First-principles data

According to PBE, NaLiTa2O6 in R32 (+4.5% uniaxial strain along [1-100]) has a volume of 11.9 Å³ per atom.